Relaxed structures from a DFT study of HCO adsorbed on Al-terminated Ni2Al3(10-11)

They can include metastable forms and reference structures, such as a clean host or a free molecule. Learned potentials proposed many of the starting structures, and made any amorphous part.

A slab (Al60CHNi30O), relaxed in rev-vdW-DF2 with the first 50 atoms held:
93
Lattice="11.7163 0 0 -5.5533 10.3166 0 0 0 25" pbc="T T F"
Al 5.361 1.13 6
Al 1.908 3.193 6
Al -1.546 5.256 6
Al 6.716 7.32 6
Al 3.262 9.383 6
Al 2.685 0.572 6.107
Al 8.154 1.882 6.054
Al -0.769 2.635 6.107
Al 4.7 3.946 6.054
Al 7.493 4.698 6.107
Al 1.246 6.009 6.054
Al 4.039 6.762 6.107
Al -2.208 8.072 6.054
Al 0.585 8.825 6.107
Al 6.055 10.136 6.054
Ni 9.837 0.777 7.418
Ni 6.383 2.841 7.418
Ni 2.929 4.904 7.418
Ni -0.524 6.967 7.418
Ni -3.978 9.031 7.418
Ni 7.162 0.221 7.528
Ni 3.708 2.284 7.528
Ni 0.254 4.348 7.528
Ni -3.2 6.411 7.528
Ni 5.063 8.474 7.528
Al 2.598 0.427 8.839
Al -0.856 2.49 8.839
Al 7.407 4.553 8.839
Al 3.953 6.617 8.839
Al 0.499 8.68 8.839
Al 5.391 1.179 8.892
Al 8.184 1.932 8.946
Al 1.937 3.243 8.892
Al 4.73 3.995 8.946
Al -1.517 5.306 8.892
Al 1.276 6.059 8.946
Al 6.746 7.369 8.892
Al -2.178 8.122 8.946
Al 3.292 9.433 8.892
Al 6.085 10.185 8.946
Ni 7.074 0.074 10.257
Ni 3.62 2.138 10.257
Ni 0.166 4.201 10.257
Ni -3.287 6.264 10.257
Ni 4.975 8.328 10.257
Ni 0.945 1.582 10.366
Ni 9.207 3.645 10.366
Ni 5.753 5.708 10.366
Ni 2.299 7.771 10.366
Ni -1.155 9.835 10.366
Al 8.115 1.789 11.645
Al 4.652 3.874 11.641
Al 1.19 5.913 11.622
Al -2.258 7.984 11.633
Al 2.622 0.454 11.693
Al -0.854 2.499 11.717
Al 7.419 4.587 11.727
Al 0.505 8.699 11.695
Al 6 10.041 11.66
Al 5.423 1.228 11.754
Al 1.962 3.277 11.76
Al -1.497 5.34 11.757
Al 3.981 6.666 11.756
Al 6.769 7.417 11.776
Al 3.308 9.454 11.822
Ni 2.152 7.56 13.143
Ni 0.855 1.42 13.175
Ni 9.088 3.467 13.191
Ni 2.951 4.947 13.248
Ni -0.513 7.044 13.245
Ni -3.888 9.133 13.205
Ni -1.231 9.664 13.162
Ni 9.909 0.818 13.321
Ni 6.442 2.917 13.26
Ni 5.63 5.558 13.254
Al 2.755 0.63 14.45
Al 8.03 1.634 14.438
Al 4.533 3.639 14.408
Al 1.042 5.726 14.393
Al -2.348 7.889 14.438
Al 5.398 1.082 14.45
Al -0.745 2.713 14.471
Al 1.886 3.163 14.48
Al 7.485 4.722 14.519
Al -1.624 5.272 14.454
Al 6.77 7.314 14.497
Al 0.615 8.831 14.46
Al 6.034 9.994 14.492
Al 3.921 6.647 14.56
Al 3.204 9.348 14.56
O 5.811 8.518 15.588
C 4.352 8.177 15.758
H 4.128 8.154 16.834

A slab (Al60CHNi30O), relaxed in rev-vdW-DF2 with the first 50 atoms held:
93
Lattice="11.7163 0 0 -5.5533 10.3166 0 0 0 25" pbc="T T F"
Al 5.361 1.13 6
Al 1.908 3.193 6
Al -1.546 5.256 6
Al 6.716 7.32 6
Al 3.262 9.383 6
Al 2.685 0.572 6.107
Al 8.154 1.882 6.054
Al -0.769 2.635 6.107
Al 4.7 3.946 6.054
Al 7.493 4.698 6.107
Al 1.246 6.009 6.054
Al 4.039 6.762 6.107
Al -2.208 8.072 6.054
Al 0.585 8.825 6.107
Al 6.055 10.136 6.054
Ni 9.837 0.777 7.418
Ni 6.383 2.841 7.418
Ni 2.929 4.904 7.418
Ni -0.524 6.967 7.418
Ni -3.978 9.031 7.418
Ni 7.162 0.221 7.528
Ni 3.708 2.284 7.528
Ni 0.254 4.348 7.528
Ni -3.2 6.411 7.528
Ni 5.063 8.474 7.528
Al 2.598 0.427 8.839
Al -0.856 2.49 8.839
Al 7.407 4.553 8.839
Al 3.953 6.617 8.839
Al 0.499 8.68 8.839
Al 5.391 1.179 8.892
Al 8.184 1.932 8.946
Al 1.937 3.243 8.892
Al 4.73 3.995 8.946
Al -1.517 5.306 8.892
Al 1.276 6.059 8.946
Al 6.746 7.369 8.892
Al -2.178 8.122 8.946
Al 3.292 9.433 8.892
Al 6.085 10.185 8.946
Ni 7.074 0.074 10.257
Ni 3.62 2.138 10.257
Ni 0.166 4.201 10.257
Ni -3.287 6.264 10.257
Ni 4.975 8.328 10.257
Ni 0.945 1.582 10.366
Ni 9.207 3.645 10.366
Ni 5.753 5.708 10.366
Ni 2.299 7.771 10.366
Ni -1.155 9.835 10.366
Al 4.65 3.876 11.633
Al -2.236 7.995 11.649
Al 2.612 0.426 11.708
Al 8.103 1.805 11.652
Al -0.837 2.526 11.737
Al 1.977 3.265 11.748
Al 7.404 4.569 11.701
Al 1.174 5.89 11.67
Al 3.997 6.636 11.722
Al 5.998 10.052 11.658
Al 5.4 1.241 11.77
Al -1.507 5.354 11.777
Al 6.788 7.404 11.782
Al 0.507 8.746 11.76
Al 3.312 9.479 11.792
Ni 2.219 7.608 12.953
Ni 0.843 1.412 13.19
Ni 9.104 3.475 13.21
Ni 2.956 4.968 13.202
Ni 9.872 0.857 13.283
Ni 6.434 2.96 13.254
Ni 5.608 5.511 13.281
Ni -0.433 7.03 13.301
Ni -3.928 9.119 13.286
Ni -1.268 9.623 13.287
Al 2.764 0.744 14.431
Al 7.99 1.64 14.432
Al 1.756 3.296 14.428
Al 4.45 3.576 14.364
Al 7.608 4.877 14.419
Al -2.432 7.672 14.381
Al 5.438 1.07 14.466
Al -0.79 2.596 14.538
Al -1.366 5.168 14.467
Al 6.549 7.368 14.475
Al 3.259 9.345 14.537
Al 5.916 9.932 14.458
Al 1.3 6.001 14.625
Al 3.893 6.75 14.566
Al 0.615 8.772 14.612
O 2.463 6.869 15.852
C 2.111 8.357 15.929
H 2.083 8.622 16.995
